Computed values

We ran HSE06 on r2SCAN geometries on an O atom (bonded to 2 In and 1 Ga; 2.61 Å from the defect) at an O vacancy (charge +2; the missing O was bonded to 2 In and 2 Ga; nearest metals Ga at 2.3 Å, In at 2.3 Å, Ga at 2.4 Å, In at 2.6 Å and Ga at 3.4 Å) in amorphous In-Ga mixed oxide with a molar In-to-Ga ratio of 3:1 (remark: such values missed their lab check; a learned potential made the glass; includes a lasting rearrangement of the glass) and found that its C_Q(¹⁷O) is 6.36 MHz.

When the band of the Hf-O stretch of O bonded to Hf and Mo (mixed with the Mo-O stretch of OH bonded to Hf and Mo; Hf-O stretch of OH bonded to Hf and Mo; the higher in wavenumber of 2 such; one mode per cell) at the reacting site after the step O-H* + MoO2Cl2 → O-MoO2Cl* + HCl on amorphous HfO2 with 6.7 OH per nm² (1.2 nm² cell) is calculated with rev-vdW-DF2 (remark: not checked against measurements; one small patch, and a learned potential made the glass; the product may have lower forms), the infrared band strength per cell for out-of-plane polarisation is 0.7 km/mol.

We ran r2SCAN on r2SCAN+rVV10 geometries on a surface O atom (bonded to 3 Zr, and to Al of the adsorbate; 0.9 Å below the adsorbate-free surface's top heavy atom) beside intact adsorbed AlMe2Cl on OH-terminated m-ZrO2(-111) (4.5 bridging OH nm⁻²) (coverage 0.75 per nm²) (remark: partly dissociated, with a bond stretched by over 18%; a bond of the surface opens) and found that its ground-state QTAIM charge of O is -1.48 e and its final-state Bader charge of O, including the core-hole charge is -0.90 e.

When the vapor-phase ligand metathesis of TaH2F3 with SiH4 giving TaH3F2 and SiH3F is calculated with r2SCAN-D4//ωB97X-D3(BJ) (remark: not checked against measurements), the ΔH‡ (298 K, singlet path, vs. separated reactants) is 58.5 kJ mol⁻¹.

We ran rev-vdW-DF2//r2SCAN+rVV10 on the reaction O(surface) + H2S(g) → S(surface) + H2O(g) on initially bare α-Al2O3(0001), after replacing 10.2 O per nm² by S (1.37 nm² cell) (remark: not checked against measurements; a rebuilt layer, which a real surface needn't reach) and found that its mean ΔE_rxn from zero up to this coverage is 0.72 eV and its average ΔE of reaction over the coverage range from 7.3 per nm² to the present coverage is 1.09 eV.

When an O atom (bonded to 4 In; 2.93 Å from the defect) at an O vacancy with one H 2.6 Å away (charge -1; as H on metal; the missing O was bonded to 4 In; the metals nearest to the vacant site are In at 1.8 Å, In at 2.1 Å, In at 2.3 Å, In at 3.0 Å and In at 3.9 Å) in amorphous In2O3 (a-In2O3) is calculated with r2SCAN (remark: such values missed their lab check; a learned potential made the glass; it may ionize in a larger cell; metals trap two of the electrons, and in HSE06 such forms are almost never as stable as charge +1), the C_Q(¹⁷O) is 3.13 MHz and the asymmetry parameter η of the electric field gradient tensor is 0.27.

We ran r2SCAN+rVV10 on amorphous Si2N2O with 1.7 NH2, 3.4 OH and 3.4 NH per nm², after adsorbing 3.4 HCl per nm² (1.18 nm² cell) (remark: a rebuilt layer, which a real surface needn't reach; from a provisional projection; one patch of a glass that a learned potential made; the starting surface has a lower form) and found that its average N-Si back-bond ICOHP before surface modification (bonds that stay intact, surface N that receives 1 added H) is -7.95 eV and its mean ICOHP of the intact N–Si back bonds after modification, for surface N bonded to 1 added H is -8.39 eV.

When the reaction Co(iPr-amd)2* → Co(iPr-amd)* + iPr-amd* on Co/Si-terminated CoSi(100) precovered with 20.5 Co per nm² (1.56 nm² cell, iPr-amd: N,N'-diisopropylacetamidinate) is calculated with harmonic transition-state theory on rev-vdW-DF2 (remark: this method missed its lab check on clean surfaces' barriers; only an estimate, as no saddle converged; may be too fast, as any rise to the separated fragments isn't counted), the log10 k_fwd (s⁻¹) at 200 °C is 2.8, the log10 k_fwd (s⁻¹) at 300 °C is 4.5, the log10 k_fwd (s⁻¹) at 400 °C is 5.7 and the log10 of the reaction probability per gas-surface collision at 300 °C is 0.0.

We ran rev-vdW-DF2 on atomic Si on the Al-terminated γ-TiAl(110) surface (indices of the four-atom cell, 1.5 Si atoms/nm², most stable site) (remark: metastable, as a structure with a displaced host atom lies lower) and found that its vibrational wavenumber of Si in the frozen host (lowest of its three modes) is 65 cm^-1, its intermediate frequency among the three frozen-host vibrational modes of the silicon atom is 216 cm^-1 and its ν_max(Si) (highest of 3 modes, fixed host) is 264 cm^-1.

We ran HSE06 on substitutional Ga on an Hf site near the amorphous HfO2/amorphous InGa3Zn2O8 interface (5.8 Å into the amorphous HfO2 from interface 2, at a site bonded to 7 O, Fermi level at the VBM of amorphous InGa3Zn2O8, against α-Ga and hcp Hf) (remark: one site in one model; includes a wider rearrangement of the stack; a hybrid's energy for a metal is a doubtful reference; not checked against measurements) and found that its defect formation energy E_f for q = -1 is 7.90 eV.

We ran optB88-vdW//rev-vdW-DF2 on the loss of one H atom from adsorbed HCOOH to the Mo(110) surface, leaving COOH* and H*, at a (CH3)3CN precoverage of 2.9 per nm² (1.75 nm² cell) (remark: the same calculation in rev-vdW-DF2 missed its lab check on clean surfaces' barriers; any barrier to entering the layer is left out) and found that its transition-state energy referenced to the vapour-phase reactant is -1.10 eV.

We ran rev-vdW-DF2 with HSE06 band edges on Ni at an interstitial site (Ni_i) in cubic O3Sc2 (space group Ia-3) (with the pure elements as reservoirs) (remark: a lower state may be missing; not checked against measurements) and found that its formation energy (E_F = E_g/2) is 3.11 eV and its most stable charge state with the Fermi level at midgap is 1 e.

When Al-site Os (Os_Al) in w-AlN (net spin 3 μB at charge -2 and 2 μB at charge -3) is calculated with DD-r2SCAN (remark: such values missed their lab check), the 0 K emission peak width (FWHM) for capture of a VBM hole by the -3 charge state is 0.47 eV.

We ran PBEsol on HSE06 geometries on Ca at an interstitial site (Ca_i) in diamond cubic Si (space group Fd-3m) (charge 0, spin 1, about C3v symmetry, nucleus: Si with 4 Si at 2.35 to 2.36 Å, 5.97 Å from the atom with the most spin, mean of 6 alike) (remark: probably depends on the cell's size) and found that its net spin within the atom's Voronoi cell is 0.010 electrons.

When a C atom (in C5H4; bonded to 2 C, and to 2 W of the surface) of the adsorbed product of the step C5H5* → C5H4* + H* (earlier: Cp is adsorbed alone) on adsorbate-free W (110) facet (coverage 0.88 per nm²) is calculated with PBEsol ΔSCF on r2SCAN+rVV10 geometries (remark: its lab check passed, but had no case like this; the product may have lower forms), the C 1s core-level binding energy relative to E_F (calibrated against one experimental peak) is 284.23 eV.

When a Zn atom (with a share of the trapped electrons; neighbours O at 1.89, 2.04 and 2.14 Å; nearest metal Zn at 2.39 Å; 3.36 Å from the defect) at interstitial H (charge -1; as a hydroxyl; nearest metals Zn at 2.2 Å, Zn at 2.4 Å, Ga at 2.4 Å, Zn at 2.7 Å and Zn at 2.8 Å) in amorphous phase of In-Ga-Zn-O with 1:3:6 cation stoichiometry is calculated with HSE06 on r2SCAN geometries (remark: such values missed their lab check; a learned potential made the glass; metals trap two of the electrons, and in HSE06 such forms are almost never as stable as charge +1; includes a lasting rearrangement of the glass; the sign means little, as η is near 1), the nuclear quadrupole coupling constant C_Q of ⁶⁷Zn is -24.2 MHz and the asymmetry parameter η of the electric field gradient tensor is 0.93.